Calculated properties

Cu$_3$La$_3$Ni (100) (C2/m), 10.0 Å thick layer / SOGGA (remark: doubtful: it includes the strain energy of another functional's geometry) / E$_{surf}$: 1.22 J/m²
Co$_4$Ir (100) (I4/m), 8.4 Å thick layer / PET-OMat-S (machine-learned potential) / E$_{surf}$: 2.62 J/m²
PdTiZr (001) (P4/nmm), 10.5 Å thick layer / EAM (force field) / E$_{surf}$: 1.93 J/m²
α-UO3 (P-3m1), (10-10) surface, 13.0 Å film / PBEsol / E$_{surf}$: 0.67 J/m²
Hf4InC2Sb (P-6m2), (11-20) surface, 6.7 Å film / HSE06 (remark: doubtful: it includes the strain energy of another functional's geometry) / E$_{surf}$: 2.05 J/m²
FeNb$_2$V$_3$ (10$\bar{1}$0) (P6$_3$/mmc), 12.9 Å thick layer / r2SCAN+rVV10 / E$_{surf}$: 3.19 J/m²
MoPt$_4$ (100) (I4/m), 15.5 Å thick layer / GAM (remark: doubtful: it includes the strain energy of another functional's geometry) / E$_{surf}$: 2.38 J/m²
La$_3$NSeTe (010) (P2$_1$/m), 8.4 Å thick layer / PET-OMAD-S (machine-learned potential) / E$_{surf}$: 0.73 J/m²
CoGe$_4$Ir (101) (P4/mmm), 6.6 Å thick layer / r2SCAN+rVV10 / E$_{surf}$: 1.05 J/m²
GeHfRh (10$\bar{1}$0) (P$\bar{6}$2m), 22.7 Å thick layer / PET-OMat-S (machine-learned potential) / E$_{surf}$: 2.05 J/m²
N$_2$OTi$_2$ (010) (Cmc2$_1$), 6.0 Å thick layer / r2SCAN / E$_{surf}$: 1.48 J/m²
MoRh (110) (P4/mmm), 5.8 Å thick layer / PET-OMat-S (machine-learned potential) / E$_{surf}$: 2.83 J/m²
RuNi5 (Pmmn), (010) surface, 11.2 Å film / CHGNet 0.3.0 (machine-learned potential) / E$_{surf}$: 1.73 J/m²
Hf$_4$Sc$_3$Zr$_4$ (001) (Immm), 17.4 Å thick layer / HSE06 (remark: doubtful: it includes the strain energy of another functional's geometry) / E$_{surf}$: 1.97 J/m²
AsBiK$_6$ (11$\bar{2}$0) (P$\bar{6}$m2), 5.9 Å thick layer / PET-OMat-S (machine-learned potential) / E$_{surf}$: 0.13 J/m²
Pd$_2$Y$_3$ (100) (P4/mbm), 15.4 Å thick layer / r2SCAN+D3(BJ) / E$_{surf}$: 1.47 J/m²
α-uranium disilicide (100), 5.8 Å thick layer / r2SCAN+SOC / E$_{surf}$: 1.80 J/m²
NbSnTiV (110) (F$\bar{4}$3m), 9.1 Å thick layer / r2SCAN (remark: doubtful) / E$_{surf}$: 1.81 J/m²
GeNiPd$_5$Si$_2$ (010) (Amm2), 11.3 Å thick layer / HSE03 (remark: doubtful: it includes the strain energy of another functional's geometry) / E$_{surf}$: 1.44 J/m²
GeLa$_3$Pd$_3$ (010) (Imm2), 10.8 Å thick layer / r2SCAN / E$_{surf}$: 1.09 J/m²
Cd2ZnS2Te (Cm), (010) surface, 4.1 Å film / r2SCAN / E$_{surf}$: 0.28 J/m²
AlGe$_2$La (001) (Cmcm), 9.4 Å thick layer / PET-OMAD-S (machine-learned potential) / E$_{surf}$: 0.43 J/m²
BaWO$_4$ (barium tungstate) (P2$_1$/m), (001) slab, 21.8 Å thick layer / PBEsol / E$_{surf}$: 0.31 J/m²
N$_4$W$_3$Zr$_3$ (100) (C2), 15.7 Å thick layer / PBEsol / E$_{surf}$: 2.21 J/m²